Computed values

## LiNbO3-type MgTiO3 in R3c
SCAN results
remark: doubtful
electron effective mass: 1.91 electron masses